Calculated properties

Formula, Space group, Case, Theory, Remark, Result, experiment
Y20InSi11, Amm2, -, r2SCAN meta-GGA, -, formation energy -0.76 eV per atom, -
Sr(N3)Cl, P21/m, -, HSE06 hybrid DFT, -, calculated smallest valence-to-conduction band separation at the same k-point 5.79 eV; calculated E_g (with SOC) 5.59 eV, -
tialite (TiAl2O5), -, -, r2SCAN meta-GGA, -, modulus of rigidity 105 GPa; modulus of elasticity in tension 268 GPa, "Young's modulus = 18 GPa (300 to 1260 K, mean over range, likely microcracked ceramic)"
SnSc2O, No. 62, -, r2SCAN+rVV10, -, formation energy -1.98 eV per atom, -
Ag4ScIr3(SO4)8, P-1, no spin, r2SCANh, -, mass density 4.94 g/cm³, -
Zr2PTe2, No. 166, -, r2SCAN+D4, -, formation energy -1.29 eV per atom, -
V3TiC, No. 62, sulfur interstitial, r2SCAN meta-GGA, -, change in total magnetic moment of the cell on adding one S atom 0.00 Bohr magnetons, -
FeTa8, No. 148, -, r2SCAN meta-GGA, -, mass density 16.06 g/cm³; E_compound − E_competing phases 76 meV per atom; E_coh 7.54 eV per atom; electronic density of states at the Fermi level N(E_F) 1.05 per eV per atom, -
Ga3AlN4, Pm, -, r2SCAN meta-GGA, -, elongation of the Wulff shape 1.37; flatness of the crystal's equilibrium form 1.045; percentage area of the main crystallographic form in the equilibrium habit 26 %, -
(010)-oriented Ta2Sn2O7 surface, No. 36, -, "G₀W₀@r2SCAN, with the vacuum from r2SCAN", -, quasiparticle ionisation energy (IE) from G_0W_0 7.21 eV; electron affinity from one-shot GW 3.87 eV, -
(100)-oriented ZnZr surface, No. 221, -, RPBE, "on the Zr side of (100), next to Zr", dissociation barrier of adsorbed NH3 (RPBE) 0.54 eV; transition-state energy E_TS for dissociative adsorption of NH3 with the RPBE functional -0.401 eV; DFT-RPBE energy of side-by-side NH3 dissociation products -2.55 eV, -
Ga2Ag2Te3Se, No. 5, -, a fit to the RPA's screening (on r2SCAN's bands), -, inverse range of the dielectric screening 1.17 Å⁻¹, -